Simulation summary

Crystal	Space group	Theory	Remark	Formation energy per atom [eV per atom]	experiment
TiAl	P-6m2	PET-OMat-S (machine-learned potential)	-	-0.26	TiAl (L10 (γ), P4/mmm): formation enthalpy = -75.3 kJ/mol (298 K)
ordered TiGe0.5Si1.5	C2	DFT-r2SCAN	doubtful: it includes the strain energy of another functional's geometry	-0.46	-
Ba2PTaS6	R-3	PET-OMat-S (machine-learned potential)	-	-1.09	-
ordered InTe0.5S0.5	Ima2	DFT-PBE	-	-0.34	-